DFT results

r2SCAN+rVV10 run on LaPu2Se6Tl3 (C2/m) finished: E_f = -1.48 eV/atom
r2SCAN+rVV10 run on InSn2Br5 (I4/mcm) finished: 11 component of the elastic stiffness tensor in Voigt notation = 33.5 GPa, 12 component of the elastic stiffness tensor in Voigt notation = 15.1 GPa, 13 component of the elastic stiffness tensor in Voigt notation = 10.8 GPa, 33 component of the elastic stiffness tensor in Voigt notation = 27.9 GPa, 44 component of the elastic stiffness tensor in Voigt notation = 9.2 GPa, 66 component of the elastic stiffness tensor in Voigt notation = 16.1 GPa
r2SCAN meta-GGA run on Ni8RuS8 (Fm-3m) finished: average QTAIM charge of Ni = 0.49 e, average QTAIM charge of Ru = 0.72 e, average QTAIM charge of S = -0.58 e
r2SCAN meta-GGA run on AgIn2Sr2 (Amm2) finished: maximum ρλ over the transport axes = 40.7 ×10⁻¹⁶ Ω m²
r2SCAN meta-GGA run on GePdPt6 (Fmmm) finished: interband part of Im ε(ω) at a photon energy of 0.5 eV = 132, interband part of Im ε(ω) at a photon energy of 0.75 eV = 91, interband part of Im ε(ω) at a photon energy of 1 eV = 63, interband part of Im ε(ω) at a photon energy of 1.25 eV = 54, interband part of Im ε(ω) at a photon energy of 1.5 eV = 38, interband part of Im ε(ω) at a photon energy of 2 eV = 22
r2SCAN meta-GGA run on InNi2Zr2 (P4/mbm) finished: partial DOS of Zr 4d states at EF per eV and Zr atom = 0.68, partial DOS of Ni 3d states at EF per eV and Ni atom = 0.32, partial DOS of In 5s states at EF per eV and In atom = 0.018, partial DOS of In 5p states at EF per eV and In atom = 0.33
r2SCAN meta-GGA run on Ag5InSn (P4/mmm) finished: interband part of Im ε(ω) at a photon energy of 3 eV = 6.7, interband part of Im ε(ω) at a photon energy of 5 eV = 4.0
r2SCAN meta-GGA run on LaPrNd2O4Se3 (Amm2) finished: effective mass of holes in the a direction = 0.24 m₀, hole effective mass along [010] = 0.95 m₀, hole effective mass along c = 6.1 m₀